compound & space group & method & transverse speed of sound in a polycrystal [km/s] & elastic Debye temperature [K] \\
\hline
Ni-Au-Ag compound NiAu$_{2}$Ag & Cm & DFT-PBEsol & 1.557 & 211.1 \\
HfO$_{8}$Si$_{2}$Sn & C2/m & DFT-PBEsol & 4.460 & 685.7 \\
Na$_{3}$SSe$_{3}$Ta & Cm & SevenNet-0 (machine-learned potential) & 1.238 & 131.3 \\
Hg2SnGeAs2P2 & C2 & PET-MAD-S 1.6 (machine-learned potential) & 2.086 & 236.2 \\
Ag4Sn2Se3STe2 & P1 & SevenNet-0+D3(BJ) (machine-learned potential) & 0.912 & 101.2 \\
silver zinc indium telluride AgZn$_{3}$InTe$_{5}$ & P1 & DFT-r2SCAN & 1.857 & 197.5 \\
Al$_{4}$Ir$_{4}$NiPt$_{2}$Rh & I4mm & DFT-HSE06 & 2.566 & 359.2 \\
La-In-Al-Sn compound LaInAlSn & Pmmm & DFT-PBEsol & 2.216 & 252.6 \\
CdGaNaO$_{4}$Zn & I$\bar{4}$ & MACE-MPA-0 (machine-learned potential) & 2.513 & 349.1 \\
beryllium cadmium telluride BeCd$_{3}$Te$_{4}$ & Cm & DFT-r2SCAN & 1.748 & 184.0 \\
Co-Pt-Cu compound CoPt$_{2}$Cu & P4/mmm & DFT-HSE06 & 2.059 & 286.2 \\
V-Ga compound VGa & Cmmm & DFT (LDA) & 2.902 & 410.3 \\